| Compound | Space group | expt. | Functional | Calculated direct gap E$_g$^dir [eV] |
|---|---|---|---|---|
| Cu$_2$SiC$_2$O$_2$F$_6$ | P-3 | - | r²SCAN+U+rVV10 | 4.12 |
| AlSb | P63mc | AlSb (phase not stated): smallest direct gap 2.3 eV (0 K, at zone centre) | HSE06 | 1.77 |